compound  space group  case  functional  WF [eV]
MgLa3Al intermetallic  Cmcm, No. 63  (001) facet, 10.9 Å film  r2SCAN+D3(BJ)+SOC  3.2
AuSn2Bi  R-3m  (11-20) surface, 4.2 Å film  r²SCAN  4.4
Y5Te (yttrium telluride)  P4/mmm, No. 123  (110) facet, 8.0 Å film  r2SCAN+D3(BJ)  3.1
CaRuAsF  P4/nmm  (100) surface, 12.1 Å film  GAM  3.6